First-principles data

Crystal & Case & Method & Remark & Result \\
\hline
amorphous Si3N4 with surface densities of 4.3 NH2 and 4.3 NH per nm² & reaction Mo(CO)6 → MoC6O6(NH2)* (in which the surface's Si-N bond parts, with what it took from the surface in brackets) at a full inhibitor layer of benzotriazole (bound by benzotriazole + NH2* → C6H4N3* + NH3; 3.4 per nm²), less one molecule per cell,, A = 1.16 nm², P = 10 Pa & transition-state theory on HSE06-D3(BJ)//r²SCAN+rVV10 & not checked against measurements; from a constrained structure, not a true saddle; its edge-sharing tetrahedra may be unusually reactive; one patch of a glass that a learned potential made; the slab has a lower form; with estimated vibrations & log10[k(250 °C)/s⁻¹] for the adsorbed precursor state reacting -23.8 \\
H⁺ dissociation from aqueous [WO2F2(OH)(H2O)]⁻ to form [WO2F2(OH)2]²⁻ & - & r²SCAN-D4/SMD//B3LYP-D4 with 12 explicit outer waters & the same calculation in ωB97M-V/SMD missed its lab check; the method's mean absolute error on like measurements is 2.6 log units; a structure keeps a stray imaginary mode & −log Ka at 25 °C 5.0 \\